When the gas-phase dissociative ionization e⁻ + Co(CO)(NO)(PMe3) → Co(NO)(PMe3)⁺ + CO + 2 e⁻ is calculated with B2GP-PLYP-D3(BJ)//ωB97X-D3(BJ) (remark: not checked against measurements; a ground state's spin is unsure), the E$_{th}$ (thermochemical, 0 K) is 8.06 eV.